First-principles data

Within r²SCAN+U, YNiNbO5 (P-1) is found to have a μ_0M_s of 0.00 T and a lowest energy among non-FM spin configurations, referenced to FM of -50 meV per magnetic atom.
Within DFT (r2SCAN), BaLa₅Ir₃ (C2/m) is found to have a density ρ of 7.27 g cm⁻³ and a cohesive energy Ec of 5.41 eV/atom.
Within r²SCAN+rVV10, InSbO3 (P21) is found to have a cell volume per atom of 15 Å3/atom.
MnFe₆In₅O₁₈ (Pnnm) was studied in r²SCAN+U+rVV10, where its net magnetization after relaxing the spin orientations equals 0.09 T and its ΔE = E(FM) − E(lowest order, noncollinear included) equals 198 meV per magnetic atom.